Simulation summary

| Compound | Method | Separation work [J m-2] | Minimum distance across the interface d_min [Å] | Interface dipole [eV] |
|---|---|---|---|---|
| monoclinic Cs2PaF7(001) on top of NaCl-type NdN(100) | r2SCAN+rVV10 | 0.623 | 2.45 | 0.139 |